First-principles data

- rhombohedral ordered Cd0.2Hg0.4Zn0.4Se (#160), under biaxial strain of +3.6% in the (0001) plane: r²SCAN (remark: without LO-TO splitting) highest zone-center phonon frequency 218 cm-1